MgZnSe2 [P-4m2], Cu on Mg's site, an ordered alloy; HSE06; nearest-neighbor Cu-Se distance (charge state +1): 2.41 angstrom; displacement of Cu from the lattice site in charge state +1: 0.01 angstrom; nearest-neighbor Cu-Se distance (charge state 0): 2.41 angstrom; displacement of Cu from the lattice site in charge state 0: 0.01 angstrom; nearest-neighbor Cu-Se distance (charge state -1): 2.44 angstrom; displacement of Cu from the lattice site in charge state -1: 0.01 angstrom